First-principles data

Task: estimate the PBEsol result for wurtzite ZnO containing 16.7 at.% strontium relative to total cations (zero external stress, random alloy modelled by one Zn₄₀Sr₈O₄₈ SQS, no domain walls) (remark: not checked against measurements).
Answer: piezoelectric constant e33 1.29 C/m², piezoelectric constant e31 -0.63 C/m², piezoelectric constant e15 -0.47 C/m² and piezoelectric constant e31,f of a clamped film -1.40 C/m²

Q: What does PBEsol give for ZrO₂:Zn (Pca2₁, 9.38% cation-site substitution, 4.69% of O sites vacant for charge balance) (zero external stress, one Zr₂₉Zn₃O₆₁ SQS supercell, one domain, index 1 for the long axis and 3 for the polar axis, pointing along P relative to fluorite) (remark: not checked against measurements)?
A: The piezoelectric constant e33 is -0.93 C/m², the piezoelectric constant e31 is -0.77 C/m², the piezoelectric constant e32 is -1.29 C/m², the piezoelectric constant e15 is -0.15 C/m² and the piezoelectric constant e24 is 0.62 C/m².

Q: What does PBEsol give for (Mg, Ta)-codoped w-AlN with Mg on 16.7% and Ta on 8.33% of cation sites ((0001) film, -2% biaxial strain, one Al₃₆Mg₈Ta₄N₄₈ SQS, single-domain) (remark: not checked against measurements)?
A: The piezoelectric constant e33 is 1.41 C/m², the piezoelectric constant e31 is -0.70 C/m², the piezoelectric constant e15 is -0.44 C/m² and the piezoelectric constant e31,f of a clamped film is -1.21 C/m².

Task: estimate the PBEsol result for wurtzite Al₀.₆₇Sc₀.₃₃N containing 8.33 at.% yttrium relative to total cations (zero external stress, random alloy modelled by one Al₂₈Sc₁₆Y₄N₄₈ SQS, no domain walls) (remark: not checked against measurements).
Answer: piezoelectric constant e33 2.79 C/m², piezoelectric constant e31 -0.77 C/m², piezoelectric constant e15 -0.27 C/m² and piezoelectric constant e31,f of a clamped film -2.90 C/m²

Q: What does PBEsol give for wurtzite GaN with Ca on 16.7% of the cation sites and Sn on 16.7% of the cation sites (stress-free, one quasi-random Ga32Ca8Sn8N48 cell, single domain) (remark: not checked against measurements; the gap is narrow, which makes responses unsure)?
A: The piezoelectric constant e33 is 1.09 C/m², the piezoelectric constant e31 is -0.49 C/m², the piezoelectric constant e15 is -0.34 C/m² and the piezoelectric constant e31,f of a clamped film is -0.91 C/m².

Q: What does PBEsol give for ZrO₂:Sc (Pca2₁, 6.25% cation-site substitution, 1.56% of O sites vacant for charge balance) (Zr₃₀Sc₂O₆₃ SQS (one configuration), (111) film, in-plane strain 0% biaxial, single domain, long axis labelled 1, polarization axis labelled 3 with its sense taken from the fluorite parent) (remark: not checked against measurements)?
A: The piezoelectric constant e33 is -1.28 C/m², the piezoelectric constant e31 is -1.26 C/m², the piezoelectric constant e32 is -1.63 C/m², the piezoelectric constant e15 is -0.20 C/m² and the piezoelectric constant e24 is 0.76 C/m².

Task: estimate the LDA result for wurtzite Al₀.₇₅Sc₀.₂₅N containing 8.33 at.% yttrium relative to total cations (zero external stress, random alloy modelled by one Al₃₂Sc₁₂Y₄N₄₈ SQS, no domain walls) (remark: not checked against measurements).
Answer: piezoelectric constant e33 2.65 C/m², piezoelectric constant e31 -0.80 C/m², piezoelectric constant e15 -0.33 C/m² and piezoelectric constant e31,f of a clamped film -2.52 C/m²

Task: estimate the r²SCAN+rVV10 result for (Li, In)-codoped w-ZnO with Li on 16.7% and In on 16.7% of cation sites (zero external stress, random alloy modelled by one Zn₃₂Li₈In₈O₄₈ SQS, no domain walls) (remark: not checked against measurements).
Answer: piezoelectric constant e33 2.22 C/m², piezoelectric constant e31 -0.76 C/m², piezoelectric constant e15 -0.56 C/m² and piezoelectric constant e31,f of a clamped film -2.42 C/m²